Simulation summary

formula & system & theory & work function [eV] \\
\hline
Cl2IY3 & nanosheet & PBEsol & 4.6 \\